MACE-MPA-0 (machine-learned potential) gives Al₄P₃N (space group Amm2, no. 38) an incompressibility of 98 GPa.